According to RPBE//r2SCAN+rVV10, the etch step (*CH2)SiF2(CH3) + HCl(g) → *CH3 + SiClF2(CH3)(g) (HCl breaking the last Si-C back bond) on low-cristobalite SiO$_2$(101) carrying 4.9 single silanol (≡Si–OH) sites per nm² (cell area 1.63 nm²) (remark: not checked against measurements) has a reactant adsorption energy (negative if bound) of -0.09 eV, a relative energy of the separated products (separated reactants = 0) of -0.99 eV, a reaction energy before product desorption (relative to isolated reactants) of -0.82 eV and an E$_{des}$ of the gaseous product of -0.17 eV.
According to HSE06 (relaxed in HSE06), N on O's site in amorphous InGaZnO4 of low density (5.24 g/cm³) (at an O site originally bonded to Ga at 1.86 Å, Ga at 1.90 Å, Zn at 2.03 Å, Zn at 2.27 Å) (remark: a learned potential made the glass; not checked against measurements, and a related check on crystals missed; one site in one model; includes a lasting rearrangement of the glass) has an effective correlation energy U_eff of 0.19 eV.